Simulation summary

HSE06 (relaxed in HSE06) gives an O vacancy holding two H in amorphous InGaZnO4 of low density (5.53 g/cm³) (remark: a learned potential made the glass; not checked against measurements) a σ over sites of the H insertion energy per atom, from H2 gas into the vacancy, empty charge state 0, filled charge state 0, EF = CBM of 0.34 eV and a σ over sites of the H insertion energy per atom, from H2 gas into the vacancy, empty charge state +2, filled charge state 0, EF = CBM of 0.38 eV.